DFT results

formula  functional  hole effective mass in the lightest direction [m_e]  mh* along the heaviest direction [m_e]  splitting between the top two valence bands at the VBM [eV]  smallest splitting between the lowest and next conduction bands near the conduction band minimum [eV]  minimum VB1–VB2 splitting over states near the VBM [eV]
pyrite-type CdO₂  a calculation of effective masses (r2SCAN on HSE06's structure, without spin-orbit coupling)  1.24  1.24  0.00  1.42  0.00